Simulation summary

* a-Al2O3 with an OH site density of 7.2 sites/nm², reaction O-H* + MoCl5 → O-MoCl4* + HCl at a full inhibitor layer of methanesulfonic acid (bound by MeSO3H + OH* → CH3SO3* + H2O; 3.6 per nm²), 1.11 nm² cell: r²SCAN+rVV10 (remark: a surface atom is drawn up, over an unknown barrier; an unconfirmed saddle; one patch of a glass that a learned potential made; other bonds change too; the slab has a lower form) Bader charge of the reacting O atom at the transition state -1.15 e, Bader charge of the reacting H atom at the transition state 0.51 e, Bader charge of the reacting Mo atom at the transition state 2.21 e, Bader charge of the reacting Cl atom at the transition state -0.55 e
* InGaZnO4 (amorphous), Zn atom (bonded to 4 O; 3.56 Å from the defect) at interstitial H (charge -1; as a hydroxyl; nearest metals Ga at 2.5 Å, Zn at 2.7 Å, In at 3.0 Å, In at 3.2 Å and Zn at 3.6 Å): r²SCAN (remark: such values missed their lab check; a learned potential made the glass; metals trap two of the electrons, and in HSE06 such forms are almost never as stable as charge +1; includes a lasting rearrangement of the glass) quadrupole coupling C_Q of ⁶⁷Zn 36.4 MHz, field-gradient asymmetry η 0.64
* In-Ga-Zn oxide (amorphous, 2:1:3 metal atomic ratio), Ga atom (neighbours O at 1.82, 1.86, 1.87 and 1.88 Å; nearest metal Ga at 2.74 Å), defect-free, quenched sample 1: r²SCAN (remark: not checked against measurements; a learned potential made the glass) initial-state Ga 1s binding-energy shift (relative to its element's mean in the defect-free film) 0.09 eV
* Si, Fe interstitial defect next to a substitutional Sn dopant, charge +1, spin 3/2, about C2v symmetry, nucleus: Si with 4 Si at 2.35 to 2.36 Å, 4.77 Å from the atom with the most spin, mean of 2 alike: DD-PBE0 on HSE06 geometries (remark: the isotropic part lacks core polarization) isotropic ²⁹Si hyperfine coupling a 2.63 MHz, axial ²⁹Si hyperfine coupling b (A∥ = a + 2b) -0.12 MHz